Crystal, Symmetry, Case, Theory, Remark, Result
TiV3Al2C2, P3m1, "Ga substituting for Al (next to 6 Al and 6 V), 1 in 8", LDA, -, DOS near E_F (about ±0.4 eV) 0.507 states/eV per atom
Ti4MoN5, "C2/m, no. 12", "neutral Vac_N (next to 2 Mo and 4 Ti), cell size N_atoms = 30", r2SCAN, -, DOS near E_F (about ±0.4 eV) 0.379 states/eV per atom
Fe2VN3, "P3m1, no. 156", "Nb_V, site fraction 1/4", r2SCAN, doubtful, DOS near E_F (about ±0.4 eV) 0.625 states/eV per atom
TiBiRu2O6, "R3, no. 146", -, r2SCAN, -, DOS near E_F (about ±0.4 eV) 0.411 states/eV per atom; degree of spin polarisation around E_F -64.31 %; largest local magnetic moment (spin contribution) 0.533 μ_B
Mn3Fe3Si2, "P-6m2, no. 187", -, TPSS, -, DOS near E_F (about ±0.4 eV) 0.928 states/eV per atom; degree of spin polarisation around E_F -6.67 %; largest local magnetic moment (spin contribution) 1.520 μ_B
Hf4N3, "I4/mmm, no. 139", -, LAK, -, DOS near E_F (about ±0.4 eV) 0.397 states/eV per atom
Heusler TiNi2Al, -, -, AM05, -, DOS near E_F (about ±0.4 eV) 0.789 states/eV per atom
Hf3TaTi4Si8, "Pm, no. 6", -, WC, -, DOS near E_F (about ±0.4 eV) 0.388 states/eV per atom
ZrTiN2, R-3m, "neutral Zr vacancy, 28-atom cell", optB88-vdW, -, DOS near E_F (about ±0.4 eV) 0.293 states/eV per atom
NbMoS4, "P-6m2, no. 187", "neutral Vac_S (next to 3 Nb), cell size N_atoms = 24", PBE, -, DOS near E_F (about ±0.4 eV) 0.270 states/eV per atom
Ta3Nb, "Fm-3m, no. 225", -, r²SCAN+rVV10, -, DOS near E_F (about ±0.4 eV) 1.278 states/eV per atom
Cr4FeRu3N2, "I4/mmm, no. 139", -, PBE, -, DOS near E_F (about ±0.4 eV) 1.131 states/eV per atom